formula & symmetry & theory & result \\
\hline
C16 Zr2Ni & - & r²SCAN & interband ε2 (3 eV) 16; interband ε2 (5 eV) 8.4 \\
In3SbO7 & Cmcm, orthorhombic & HSE06 & calculated band gap 2.27 eV \\
Ni2Pt & P-1, triclinic & r²SCAN & resistivity times mean free path along worst axis 7.95 ×10⁻¹⁶ Ω m²; spin polarisation of current 26 % \\
ZrAs2O7 & P2_1/c, monoclinic & r2SCAN + spin-orbit coupling & valence spin splitting 0.00 meV; valence spin splitting coefficient α 0.00 eV Å; conduction spin splitting 0.00 meV; conduction spin splitting coefficient α 0.00 eV Å \\
CdSnTeO6 & P321, trigonal & r²SCAN & mean Bader basin volume (Cd) 14.1 Å³; mean Bader basin volume (Sn) 10.2 Å³; mean Bader basin volume (Te) 8.5 Å³; mean Bader basin volume (O) 13.4 Å³ \\
Sr3CaSe4 & Cmmm & r2SCAN+rVV10 & electron density of states mass 0.84 m_e; effective density of conduction states at 300 K 1.9e+19 per cm³; distance to the next conduction band 0.01 eV; hole mass 0.80 m_e; hole density of states mass 1.6 m_e; effective density of valence states at 300 K 5e+19 per cm³ \\
Hf4BCS2 & P2/m, monoclinic & r²SCAN & interband ε2 (0.5 eV) 44; interband ε2 (0.75 eV) 41; interband ε2 (1 eV) 13; interband ε2 (1.25 eV) 6.8; interband ε2 (1.5 eV) 4.3; interband ε2 (2 eV) 4.5 \\
Cu6AlSn & P-6m2, hexagonal & r²SCAN & mean Bader basin volume (Cu) 13.1 Å³; mean Bader basin volume (Al) 9.1 Å³; mean Bader basin volume (Sn) 16.8 Å³ \\
ErIr3B2 & P6/mmm, hexagonal & r²SCAN & nearest neighbours (Ir–B) 2.21 Å; nearest neighbours (Er–Er) 3.11 Å \\
FrCo3O6 & C2/m, monoclinic & r2SCAN+U & hole mass (at 4° from a) 2.2 m_e; hole mass (along b) 2.4 m_e; hole mass (at 4° from the normal to the ab plane) 11 m_e \\
HoGa3 & R-3m & r²SCAN & resistivity times mean free path along worst axis 22.6 ×10⁻¹⁶ Ω m² \\
NaSi2O4(OH)·H2O & Fdd2, orthorhombic & r2SCAN + spin-orbit coupling & r2SCAN gap with the coupling 5.82 eV \\
Sn3As2S6 & P-3, trigonal & r2SCAN+rVV10 & shear modulus 12.4 GPa; Young's modulus 33.4 GPa; Poisson ratio 0.35; density 4.23 g/cm³; hydrostatic bulk modulus 37.1 GPa; universal anisotropy index 3.9 \\
In6Sn8S19 & P1, triclinic & r²SCAN & r2SCAN gap without the coupling 0.63 eV \\
NaUI4 & C2/m, monoclinic & r2SCAN+rVV10 & energy above hull 49 meV/atom; cohesive energy 3.43 eV/atom; density 5.14 g/cm³; formation energy with spin-orbit coupling -1.236 eV/atom \\
Sc2ZrCo & Pnma & r²SCAN & states at the Fermi level per eV per atom of its element (Sc 3d) 0.80; states at the Fermi level per eV per atom of its element (Zr 4d) 1.19; states at the Fermi level per eV per atom of its element (Co 3d) 0.58 \\
(H3O)(H2)Cl·2H2O & Cc, monoclinic & r2SCAN+rVV10 & mean electron effective mass 1.10 m_e \\
Sm5Tl3 & I4/mcm, tetragonal & r²SCAN & net spin moment without 4f moments (with spin-orbit coupling) 0.93 μB per formula unit \\
RhPd2In3 & P4/mmm, tetragonal & r²SCAN & states at the Fermi level 0.42 per eV per atom \\
BiRuO4 & Pc, monoclinic & r²SCAN & mean spins with what they induce (Ru) 2.32 μB \\
La2NiRh3As4 & P-4m2, tetragonal & r²SCAN & mean Bader charge (La) 1.59 e; mean Bader charge (Ni) -0.04 e; mean Bader charge (Rh) -0.53 e; mean Bader charge (As) -0.39 e \\
Ca2RhCuSn4 & Amm2 & r²SCAN & shear modulus 29.1 GPa; Young's modulus 75.9 GPa; Poisson ratio 0.30; density 6.63 g/cm³; hydrostatic bulk modulus 61.8 GPa; universal anisotropy index 0.88 \\
KHg2F8 & C2/m, monoclinic & HSE06 & sizes of the largest moments within atomic spheres (Hg) 0.19 μB \\
C9H13EuN4O9 & P-1, triclinic & r2SCAN+rVV10 & bulk over shear modulus 1.89; longitudinal sound speed 4.79 km/s; transverse sound speed 2.67 km/s; mean sound speed 2.97 km/s; Debye temperature 428 K; minimum lattice thermal conductivity 1.3 W/(m K) \\